Calculated properties

Q: What does PET-MAD (a learned potential) give for germanium diffusion via O-Si⁴⁺-O around site 126 (Si-O-Si bond angles of 162° and 131°) in +4.0%-strained amorphous SiO₂ in the presence of an O vacancy?
A: The formation energy E_f relative to the atom in bulk crystalline Si is 3.13 eV and the site energy difference (final site minus initial site) is -1.43 eV.

Task: estimate the PET-MAD (a learned potential) result for a Σ5(210) boundary in copper modeled in a 2-fold cell containing a roomy-site vacancy and carbon in interstice 3.
Answer: segregation energy normalised per defect -0.735 eV, grain boundary energy per unit area 0.812 J m⁻² and grain boundary expansion 0.395 angstrom

Task: estimate the r²SCAN (VASP, relaxed) result for a-Zr₀.₅₀Si₀.₅₀/Si (contact sample 1, dopant: Ga_Si, plane 2, site 3, NN: 4 Si).
Answer: segregation energy relative to the bulk -0.511 eV, shift in the Schottky barrier for electrons 0.259 eV and dopant-induced volume change ΔV -0.987 Å3

Task: estimate the PET-MAD (a learned potential, unrelaxed) result for Sb for Si in the film (site 1, with 4 Si as neighbours) at a contact of amorphous Ti0.33Si0.67 on Si, sample 3.
Answer: segregation energy relative to the bulk -0.463 eV

Task: estimate the PET-MAD (a learned potential) result for O/Th(111).
Answer: O adsorption energy at 1/4 ML coverage -6.39 eV, oxygen adsorption energy for the coverage step from 1/4 to 1/2 ML -6.53 eV, differential Ead of O (θ from 1/2 to 1 ML) -6.51 eV and wavenumber of the perpendicular mode of adsorbed O at 1/4 ML 356 cm^-1

Task: estimate the r²SCAN result for the second configuration of the Co Σ7(123) GB with co-segregated interstitials P (site 1) and B (sites 2 and 3).
Answer: segregation energy normalised per defect -1.44 eV, grain boundary energy per unit area -1.45 J m⁻² and grain boundary expansion 0.822 angstrom

Q: What does r²SCAN (our DFT code, unrelaxed) give for P for Si in plane 3 (site 2, with 2 Ge and 2 Si as neighbours) at a contact of amorphous Ti0.50(Si,Ge)0.50 on Si0.5Ge0.5, sample 12?
A: The segregation energy relative to the bulk is -0.504 eV and the shift in the Schottky barrier for electrons is -0.901 eV.

Q: What does r²SCAN (VASP, relaxed, arrangements: 3) give for Si hopping along O-Ge(for Si⁴⁺)-O at a Si(110)/SiO2 interface, model D (around 28: Si-O-Si 158° and 135°) at +3.0% strain?
A: The formation energy E_f relative to the atom in bulk crystalline Si is 2.51 eV and the site energy difference (final site minus initial site) is -0.904 eV.